With r2SCAN+rVV10, we obtain for the reaction NH3(g) → NH2* + H* (dissociative adsorption; NH2 goes to the Ga atom and H to the N atom) at two bonded surface atoms (bare Ga and bare N) on clean GaN(10-10) with one Mg atom substituted at the nearest same-type surface site not bonded to the reaction site (1.32 nm² cell) a R(N-Ga) in the transition-state geometry, new bond of 2.00 Å, a R(H-N) in the transition-state geometry, new bond of 1.39 Å, a R(N-H) in the transition-state geometry, bond broken of 1.27 Å and a lower bound on the magnitude of the imaginary frequency at the transition state of 1355 cm^-1.
With r2SCAN+rVV10, we obtain for the reaction NH3(g) → NH2* + H* (dissociative adsorption; NH2 goes to the Ga atom and H to the N atom) at two top atoms that face each other across a trough (bare Ga and bare N) on clean GaN(10-10) (1.32 nm² cell) a R(N-Ga) in the transition-state geometry, new bond of 1.97 Å, a R(H-N) in the transition-state geometry, new bond of 1.29 Å, a R(N-H) in the transition-state geometry, bond broken of 1.33 Å and a lower bound on the magnitude of the imaginary frequency at the transition state of 1103 cm^-1.